Computed values

r²SCAN+rVV10 run on Bi(NO3)3 [P21/c] finished: avg. Bader charge (Bi) = 2.13 e, avg. Bader charge (N) = 0.89 e, avg. Bader charge (O) = -0.53 e
r²SCAN+rVV10 run on Ba6PtAs2N [P21/c] finished: avg. Bader charge (Ba) = 1.21 e, avg. Bader charge (Pt) = -1.65 e, avg. Bader charge (As) = -1.87 e, avg. Bader charge (N) = -1.84 e
r²SCAN+rVV10 run on Ca2AgAuSb2 [Pm] finished: avg. Bader charge (Ca) = 1.41 e, avg. Bader charge (Ag) = -0.53 e, avg. Bader charge (Au) = -1.00 e, avg. Bader charge (Sb) = -0.65 e
r²SCAN run on Mn3Ru4Ga [Pmmm] finished: avg. Bader charge (Mn) = 0.72 e, avg. Bader charge (Ru) = -0.64 e, avg. Bader charge (Ga) = 0.42 e
r²SCAN+rVV10 run on C13H11BrF3NO4 [P-1] finished: avg. Bader charge (C) = 0.51 e, avg. Bader charge (H) = 0.12 e, avg. Bader charge (O) = -1.17 e, avg. Bader charge (N) = -1.24 e, avg. Bader charge (Br) = -0.03 e, avg. Bader charge (F) = -0.68 e
r²SCAN run on TiFeCuGa [F-43m] finished: avg. Bader charge (Ti) = 1.28 e, avg. Bader charge (Fe) = -0.51 e, avg. Bader charge (Cu) = -0.57 e, avg. Bader charge (Ga) = -0.21 e
r²SCAN run on Ca3Au3Ga [C2/m] finished: avg. Bader charge (Ca) = 1.41 e, avg. Bader charge (Au) = -1.42 e, avg. Bader charge (Ga) = 0.03 e
r²SCAN run on LaHfAuAs3 [P21/m] finished: avg. Bader charge (La) = 1.67 e, avg. Bader charge (Hf) = 1.84 e, avg. Bader charge (Au) = -0.44 e, avg. Bader charge (As) = -1.02 e
r²SCAN run on Ca2MgPt7P3 [I-4m2] finished: avg. Bader charge (Ca) = 1.45 e, avg. Bader charge (Mg) = 1.66 e, avg. Bader charge (Pt) = -0.61 e, avg. Bader charge (P) = -0.09 e
r²SCAN run on CuPO3 [C2/m] finished: avg. Bader charge (Cu) = 0.74 e, avg. Bader charge (P) = 3.81 e, avg. Bader charge (O) = -1.52 e
r²SCAN+rVV10 run on LaHBr2 [P63/mmc] finished: avg. Bader charge (La) = 1.92 e, avg. Bader charge (H) = -0.60 e, avg. Bader charge (Br) = -0.66 e
r²SCAN run on La5PdGa4 [P4/mmm] finished: avg. Bader charge (La) = 1.24 e, avg. Bader charge (Pd) = -1.43 e, avg. Bader charge (Ga) = -1.19 e